Computed values

Crystal; Space group; System; Method; Remark; Result
Fe₉Zn; R3̄m; (112̄0) face; r2SCAN; -; vacuum work function 4.8 eV
SnVO₄; Cmmm; -; r²SCAN+rVV10; -; bulk modulus 239 GPa
Tb₃Pd₃Ga₈; Immm; -; r2SCAN; 4f moments left out; net magnetization 0.0 μB/atom
Na₇O₃(OH); R3m; (022̄1) face; r2SCAN; may be polar; surface energy 0.4 J m-2
Sr4YBi2AlO12; P21/c; -; r²SCAN+rVV10; -; bulk modulus 142 GPa
Ba₃Sr₂Sc₄NbO₁₃; P4/mmm; -; r2SCAN; -; "density ρ 5.29 g/cc; decomposition energy ΔEd (compound minus competing phases) 47 meV per atom; crystal binding energy relative to isolated atoms 6.38 eV atom⁻¹; DOS(EF) 0.08 per eV per atom"
HoBeSi; I4₁md; -; r2SCAN; 4f moments left out; net magnetization 0.0 μB/atom
CsCuThTe₃; Cmcm; -; HSE06; -; cell volume per atom 37 Å³/atom
Sr5Ge2Te2; Cmce; neutral Te vacancy, Te-rich; r²SCANh; -; formation energy 4.6 eV
ScZr₂N₃; Immm; -; r2SCAN; -; net magnetization 0.0 μB/atom
GST-124; R3m; (0001) face; r²SCAN+rVV10; -; surface energy 0.2 J m-2
Al₅GeP₄; R3m; (112̄0) face; r2SCAN; -; surface energy 0.9 J m-2